| Compound | Space group | Method | Mean atomic volume [Å3/atom] |
|---|---|---|---|
| hexagonal intermetallic ZrAuGa | #186 | r2SCAN meta-GGA | 19 |